Simulation summary

1. rhombohedral Pd6Ca2Si (space group R-3m): r2SCAN meta-GGA bulk modulus B 118 GPa
2. rhombohedral SnRaF6 (space group R-3), (11-20)-oriented surface, 7.6 Å slab: r2SCAN meta-GGA EA 3.50 eV
3. rhombohedral Al2Ga3P4Sb (space group R3m), (11-20)-oriented surface, 3.9 Å slab: HSE06 hybrid DFT theoretical E_g (direct) 2.639 eV
4. tetragonal Pb8S2TeSe5 (space group I4/mmm): r2SCAN meta-GGA formation enthalpy -0.63 eV per atom